DFT results

| Crystal | Space group | System | Functional | Result |
|---|---|---|---|---|
| Ti2IrAl3 | #166 | - | LDA | D(E) averaged from about 0.2 eV below to about 0.2 eV above EF 0.830 states/eV per atom |
| SrMgAg2Ga2 | #164 | - | r²SCAN | D(E) averaged from about 0.2 eV below to about 0.2 eV above EF 0.376 states/eV per atom; directionally averaged bare plasma frequency 5.346 eV; intraband plasma energy for polarisation parallel to the basal plane 6.303 eV; Drude plasma energy ħω_p along the c axis 2.509 eV; (ρλ)_avg over directions 14.36 10⁻¹⁶ Ω m²; ab-plane ρ × λ 10.81 10⁻¹⁶ Ω m² |
| NbTaW2Si2 | #42 | - | AM05 | D(E) averaged from about 0.2 eV below to about 0.2 eV above EF 0.751 states/eV per atom |
| C11b Cr2Al | #139 | -0.8% (110) biaxial strain | GGA-PBEsol | D(E) averaged from about 0.2 eV below to about 0.2 eV above EF 0.849 states/eV per atom; mean carrier speed at the Fermi energy 2.730 10⁵ m/s; strain-induced change in total energy 1.984 meV/atom; average of the two in-plane principal stresses (tension taken as positive) -3.295 GPa |